First-principles data

| compound | space group | functional | shear modulus [GPa] | Young's modulus [GPa] |
|---|---|---|---|---|
| orthorhombic TbMn4Si2 | Cmmm, orthorhombic | r2SCAN | 80 | 189 |
| tetragonal Cu3Ag2 | P4/nmm, tetragonal | r2SCAN | 33 | 91 |